DFT results

We ran revTPSS on In3AlP3Sb (#160) and found that its calculated electronic band gap is 0.45 eV.